Calculated properties

Formula; Symmetry; Theory; Energy of formation [eV per atom]
Sc2N; P6_3mc; vdW-DF-cx; -1.42